DFT results

ligand-exchange pathway from SiH2I2 + BBr3 to SiHBrI2 + BHBr2 in the gas phase | ωB97M-V//ωB97X-D3(BJ) | Eckart tunneling factor at the highest transition state (100 °C) 1 | Eckart tunneling factor at the highest transition state (200 °C) 1 | Eckart tunneling factor at the highest transition state (300 °C) 1 | Eckart tunneling factor at the highest transition state (400 °C) 1
the gas-phase oxidative addition Rh(C2H4)2(acac) + HF → RhH(C2H4)2(acac)F, acac: acetylacetonate | ωB97M-V//ωB97X-D3(BJ) | Eckart tunneling factor at the highest transition state (100 °C) 2.2 | Eckart tunneling factor at the highest transition state (200 °C) 1.6 | Eckart tunneling factor at the highest transition state (300 °C) 1.4 | Eckart tunneling factor at the highest transition state (400 °C) 1.2